First-principles data

When Co3In [P4/nmm] is calculated with r²SCAN, the V/N is 14.5 A^3/atom. We ran r²SCAN on Ni3Pd5Ag [Cmmm] and found that its formation enthalpy is -0.01 eV/atom. We ran r²SCAN on YGe3N3 [C2221, #20] and found that its formation enthalpy is -0.48 eV/atom. We ran r²SCAN+U on PbCu2PtO4 [I4mm] and found that its calculated lowest direct bandgap is 0.21 eV. When BaZrSe2S [Pnma, #62] is calculated with r²SCAN, the electronic part of the relative permittivity at the r²SCAN level is 7.74. When 1T-chromium disulfide is calculated with r²SCAN+rVV10, the V/N is 17.2 A^3/atom. We ran r²SCAN on CoInSn2 [P4/nmm] and found that its formation enthalpy is 0.07 eV/atom. When ZrAg3Si [C2/m, #12] is calculated with r²SCAN, the net spin moment is 0.00 μB per atom. When the (310) surface of RbAgF3 [Pm-3m] is calculated with r²SCAN, the surface energy γ is 0.46 J/m^2. We ran r²SCAN on HfTaFe6 [P-6m2, #187] and found that its modulus of elasticity in shear is 97 GPa and its tensile modulus is 246 GPa. We ran r²SCAN on Ba2GeO3 [Pnma, #62] and found that its V/N is 19.4 A^3/atom. When Be4O2(CON2) [Amm2, #38] is calculated with r²SCAN, the net spin moment is 0.00 μB per atom. We ran r²SCAN on Tb3Fe2Si3 [Cmcm] and found that its formation enthalpy is -0.64 eV/atom. When CoPdZrO6 [P312, #149] is calculated with r²SCAN, the V/N is 10.7 A^3/atom. When a (11-21)-oriented NaAgF2 surface [P63/mmc, #194] is calculated with r²SCAN, the surface energy γ is 0.56 J/m^2. When Zn2Sb2O5 [Pbam, #55] (no spin) is calculated with r²SCAN+U+rVV10, the formation enthalpy is -1.53 eV/atom.